First-principles data

HSE06 (partly with r2SCAN force constants) + T-matrix and Boltzmann transport run on beta-carborundum, sodium atom occupying a silicon lattice site, neutral, 3 unpaired electrons, 1e20 defects/cm³ (remark: the same calculation in r2SCAN missed its lab check; leaves out scattering by the defect's spin or reorientation; the change in the bonds probably reaches beyond the atoms calculated; from a small supercell, whose images affect the defect strongly) finished: average phonon-defect relaxation rate 1/τ at 2 THz, mass mismatch only = 0.0022 ns⁻¹, average phonon-defect relaxation rate 1/τ at 3 THz, mass mismatch only = 0.012 ns⁻¹, average phonon-defect relaxation rate 1/τ at 4 THz, mass mismatch only = 0.040 ns⁻¹, average phonon-defect relaxation rate 1/τ at 6 THz, mass mismatch only = 0.25 ns⁻¹, average phonon-defect relaxation rate 1/τ at 8 THz, mass mismatch only = 1.3 ns⁻¹, average phonon-defect relaxation rate 1/τ at 12 THz, mass mismatch only = 8.7 ns⁻¹
r2SCAN + T-matrix and Boltzmann transport run on α-gallium sesquioxide [No. 167], zirconium atom occupying a gallium lattice site, charge +1, no free-carrier scattering, 1e20 defects/cm³ (remark: this method missed its lab check on dopants that give free carriers) finished: average phonon-defect relaxation rate 1/τ at 1.5 THz, mass mismatch only = 0.025 ns⁻¹, average phonon-defect relaxation rate 1/τ at 2 THz, mass mismatch only = 0.094 ns⁻¹, average phonon-defect relaxation rate 1/τ at 3 THz, mass mismatch only = 0.86 ns⁻¹, average phonon-defect relaxation rate 1/τ at 4 THz, mass mismatch only = 6.2 ns⁻¹, average phonon-defect relaxation rate 1/τ at 6 THz, mass mismatch only = 6.8 ns⁻¹, average phonon-defect relaxation rate 1/τ at 8 THz, mass mismatch only = 8.0 ns⁻¹